Y2O2S (P6_3/mmc, no. 194) was studied in sX-LDA, where its calculated smallest direct gap equals 3.625 eV. Within LDA, Cd2Zn2S3Se (Cmm2) is found to have a transverse speed of sound in a polycrystal of 2.235 km/s and an elastic Debye temperature of 266.2 K. Within GGA-PBEsol, the magnesium lead iron sulfide MgPb2Fe2S5 (R3m, no. 160) is found to have a volume of 19.0 Å³ per atom. Within SevenNet-0 (machine-learned potential), Ta7Cr intermetallic (Cmmm, no. 65) (remark: without LO-TO splitting) is found to have a highest zone-center phonon of 141 cm⁻¹.